Computed values

When C on the As site (CAs) in lanthanum diarsenide (P2$_{1}$/c) (lattice site 4e (0.28, 0.62, 0.45), growth environment where the defect forms most readily) is calculated with r2SCAN+rVV10 with HSE06 band edges, the formation energy at the VBM for charge state +1 is 3.53 eV, the formation energy at the VBM for charge state 0 is 3.65 eV and the formation energy at the VBM for charge state -1 is 3.87 eV. We ran r2SCAN+rVV10 on InAlSe3 (C2/m) and found that its formation energy per atom is -0.76 eV per atom. We ran r²SCAN on intermetallic Ca$_{2}$Zn$_{6}$Ga (10$\bar{1}$0) (P$\bar{3}$m1) (outermost layer Zn, subsurface Ca) and found that its workfunction is 2.89 eV. When S on Zn's site in CdZnS2 (P-4m2) is calculated with r2SCAN with HSE06 band edges, the trap level E$_{t}$ − E$_{v}$ (+2/+1) is 0.09 eV, the trap depth E$_{c}$ − E$_{t}$ (+2/+1) is 2.45 eV, the trap level E$_{t}$ − E$_{v}$ (+1/0) is 0.69 eV, the trap depth E$_{c}$ − E$_{t}$ (+1/0) is 1.85 eV, the trap level E$_{t}$ − E$_{v}$ (0/-1) is 1.77 eV and the trap depth E$_{c}$ − E$_{t}$ (0/-1) is 0.77 eV. When a Mo self-interstitial (Mo$_{\mathrm{i}}$) in scheelite-type strontium molybdate(VI) (I4$_{1}$/a) is calculated with r2SCAN with HSE06 band edges (remark: further charges may be stable), the emission FWHM at 300 K for hole capture in charge state +1 is 0.58 eV. We ran r²SCAN on the Sb-Zn pair (SbSn–ZnSn) in cassiterite (stannic oxide) and found that its trap level E$_{t}$ − E$_{v}$ (0/-1) is 0.24 eV. When the (101) surface of NbSiSb (P4/nmm) (ending in Sb over Si) is calculated with r²SCAN, the workfunction is 4.78 eV. When Br on the Se site (BrSe) in silicon(IV) selenide (P2$_{1}$/c) (4e (0.49, 0.19, 0.73)) is calculated with HSE06, the trap level E$_{t}$ − E$_{v}$ (+1/0) is 2.03 eV, the trap depth E$_{c}$ − E$_{t}$ (+1/0) is 1.21 eV, the trap level E$_{t}$ − E$_{v}$ (0/-1) is 2.15 eV and the trap depth E$_{c}$ − E$_{t}$ (0/-1) is 1.09 eV. We ran HSE06 on Mo on Ta's site in Ta3N5 (Cmcm) (site 8f at 0 0.13 0.56) and found that its zero-phonon line for hole capture in charge state 0 is 1.69 eV, its lattice relaxation energy for hole capture by the 0 charge state is 0.62 eV, its mean phonon energy of the q → q + 1 hole-capture transition with q = 0 is 68 meV, its lower-bound estimate of the Huang–Rhys parameter S for hole trapping in charge state 0 is 9.2, its classical barrier for nonradiative hole capture in charge state 0 is 0.46 eV and its peak photon energy emitted if hole capture by the 0 charge state is radiative is 1.07 eV. We ran r²SCAN on intermetallic YCo$_{3}$ (10$\bar{1}$1) (R$\bar{3}$m) (outermost layer Y, subsurface Co) and found that its workfunction is 2.63 eV. When a (10$\bar{1}$0) slab of manganese niobium sulfide (MnNb$_{4}$S$_{8}$) (P6$_{3}$/mmc) (outermost layer half a plane of Nb, subsurface 2 S) is calculated with r²SCAN, the local moment on the manganese atoms nearest the surface is 3.93 Bohr magnetons. When lanthanum orthotantalate (11$\bar{1}$) (C2/c) (outermost layer O, subsurface La) is calculated with r²SCAN, the surface formation energy is 1.14 J/m^2. We ran r2SCAN+U on the (010) surface of Li3TiF6 (C2/c) (ending in 3 Li over Li6F12) and found that its surface formation energy is 0.50 J/m^2. We ran r2SCAN with HSE06 band edges on Be on the B site (BeB) in CaGe(BO$_{3}$)$_{2}$ (R$\bar{3}$) (remark: further charges may be stable) and found that its trap level E$_{t}$ − E$_{v}$ (0/-1) is 2.03 eV and its trap depth E$_{c}$ − E$_{t}$ (0/-1) is 4.67 eV. We ran HSE06 on the (71-2) surface of Ba6TeSe2S3 (C2/m) (ending in Ba2SeS (out of Ba6TeSe2S3) over Ba6TeSe2S3, from the bulk band edges) and found that its EA is 2.09 eV. When a chemically disordered alloy of Sn$_{0.511}$Ge$_{0.489}$Te (Fm$\bar{3}$m) is calculated with r2SCAN+rVV10 (remark: The cell didn't keep the structure that is given, since the atoms of one kind of site moved 0.14 Å together, so its values are those of a distorted form), the mixing enthalpy ΔH$_{mix}$ is 5.1 meV per atom, the mixing enthalpy interaction parameter is 0.041 eV per shared site, the calculated density is 6.23 g cm⁻³ and the deviation from Vegard's law, (V − V$_{Vegard}$)/V$_{Vegard}$ is 3.1 %.